Task: estimate the GFN1-xTB (tight binding) result for Ni4GeSi3 (space group Pm) (remark: doubtful: it relaxed to a cell whose proportions differ from the given one's by over 8%).
Answer: polycrystalline shear modulus in the Voigt-Reuss-Hill approximation 24.55 GPa and Hill Young's modulus EH 67.51 GPa

Q: What does PBEsol give for stishovite (SiO2)?
A: The polycrystalline shear modulus in the Voigt-Reuss-Hill approximation is 211.3 GPa and the Hill Young's modulus EH is 511.4 GPa.
When it is measured, the shear modulus is 220 GPa (stishovite (rutile structure), 298 K, isotropic average) and the Young's modulus is 536.16 GPa (stishovite, 298 K, isotropic aggregate average from single-crystal elastic constants).